When a C dangling bond back-bonded to three Si atoms near the interface of SiO2 on the polar (0001) and (000-1) faces of 4H-SiC (0.8 Å into the 4H-SiC from interface 2, the C face, (000-1), of 4H-SiC against SiO2, total charge 0, reaction: C• + HF → C-F + H) is calculated with RPBE (remark: one path at one site in one model; not checked against measurements), the energy of the initial state relative to the neutral dangling bond alone and HF in the gas is 1.27 eV, the energy of the transition state relative to the neutral dangling bond alone and HF in the gas is 3.61 eV, the energy of the final state relative to the neutral dangling bond alone and HF in the gas is 2.69 eV and the reaction energy from separated reactants to separated products is 2.47 eV.
When a Si dangling bond (backed by two O and one Si) near the interface of SiO2 on Si(110) (1.4 Å into the amorphous SiO2 from interface 1, total charge 0, reaction: Si• + HF → Si-F + H) is calculated with r2SCAN meta-GGA (remark: one path at one site in one model; the released atom ends up bonded, not free; not checked against measurements), the energy of the initial state relative to the neutral dangling bond alone and HF in the gas is -0.17 eV, the energy of the final state relative to the neutral dangling bond alone and HF in the gas is -1.38 eV and the reaction energy from separated reactants to separated products is -0.69 eV.
When Si DB with Si_2O backbonding near the HfSiO4/Si(001) interface (0.6 Å into the Si from interface 2, the lower (001) face of Si against HfSiO4, total charge 0, reaction: Si• + HF → Si-F + H) is calculated with RPBE (remark: one path at one site in one model; the released atom ends up bonded, not free; not checked against measurements), the energy of the initial state relative to the neutral dangling bond alone and HF in the gas is 0.21 eV, the energy of the final state relative to the neutral dangling bond alone and HF in the gas is -0.34 eV and the reaction energy from separated reactants to separated products is 0.42 eV.
We ran r2SCAN+rVV10 on a near-interface Si dangling bond with three Si back-bonds at HfO2/Si(001) (0.6 Å into the Si from interface 1, the upper (001) face of Si against HfO2, total charge 0, reaction: among the atoms of Si• + HF, a step that breaks Si-Si, Hf-F and O-H and forms Si-F, Si-H and O-Hf) (remark: one path at one site in one model; an end point may not be fully relaxed; not checked against measurements) and found that its energy of the initial state relative to the neutral dangling bond alone and HF in the gas is -1.13 eV and its reaction energy from separated reactants to separated products is 0.46 eV.